r2SCAN+rVV10 with HSE06 band edges run on cubic HfO2(111) grown on MgO(100) finished: valence band lineup (HfO2 measured from MgO) = -0.775 eV, conduction band lineup (HfO2 measured from MgO) = -2.04 eV
r2SCAN+rVV10 with HSE06 band edges run on P63/mmc InSe(0001) on F-43m InP(111)B finished: valence band lineup (InSe measured from InP) = -0.912 eV, conduction band lineup (InSe measured from InP) = -1.17 eV
r2SCAN+rVV10 with HSE06 band edges run on RuGa2(001) grown on GaAs(111)A, lattice match 2 finished: valence band lineup (RuGa2 measured from GaAs) = 0.494 eV, conduction band lineup (RuGa2 measured from GaAs) = -0.223 eV
r2SCAN+rVV10 with HSE06 band edges run on SiC(111)B [F-43m] grown on AlN(0001)A finished: valence band lineup (SiC measured from AlN) = 1.07 eV, conduction band lineup (SiC measured from AlN) = -2.35 eV; vs observed: the interface of AlN with SiC: valence band offset = 1.4 eV (in size, (0001) face); the interface of SiC with AlN: conduction band offset = 1.7 eV (AlN's edge is the higher, SiC is the 4H polytype)
r2SCAN+rVV10 with HSE06 band edges run on Pnma CaSc2O4(001) on Fm-3m LaP(100), fit 2 finished: valence band lineup (CaSc2O4 measured from LaP) = -3.11 eV, conduction band lineup (CaSc2O4 measured from LaP) = 2.01 eV
r2SCAN+rVV10 with HSE06 band edges run on RbLaO2(0001) grown on hexagonal GaN(0001)A, lattice match 2 finished: valence band lineup (RbLaO2 measured from GaN) = 2.31 eV, conduction band lineup (RbLaO2 measured from GaN) = 3.86 eV
r2SCAN+rVV10 with HSE06 band edges run on cubic LaAlO3(100) grown on Ag2ZnSnS4(001) finished: valence band lineup (LaAlO3 measured from Ag2ZnSnS4) = -1.16 eV, conduction band lineup (LaAlO3 measured from Ag2ZnSnS4) = 2.38 eV
r2SCAN+rVV10 with HSE06 band edges run on Fd-3m C(100) on Pca21 ZrO2(100) finished: valence band lineup (C measured from ZrO2) = 3.37 eV, conduction band lineup (C measured from ZrO2) = 3.18 eV
r2SCAN+rVV10 with HSE06 band edges run on LiF(100) grown on Bi2OS2(001) finished: valence band lineup (LiF measured from Bi2OS2) = -4.07 eV, conduction band lineup (LiF measured from Bi2OS2) = 6.84 eV
r2SCAN+rVV10 with HSE06 band edges run on NdScO3(001) grown on InP(110) (remark: 4f levels left out) finished: valence band lineup (NdScO3 measured from InP) = -2.35 eV, conduction band lineup (NdScO3 measured from InP) = 2.39 eV
r2SCAN+rVV10 with HSE06 band edges run on Sr4P2O(110) grown on Nd2O3(0001) (remark: 4f levels left out) finished: valence band lineup (Sr4P2O measured from Nd2O3) = 3.22 eV, conduction band lineup (Sr4P2O measured from Nd2O3) = -0.148 eV
r2SCAN+rVV10 with HSE06 band edges run on SnTe(100) grown on SnS2(0001) finished: valence band lineup (SnTe measured from SnS2) = 2.12 eV, conduction band lineup (SnTe measured from SnS2) = 0.0873 eV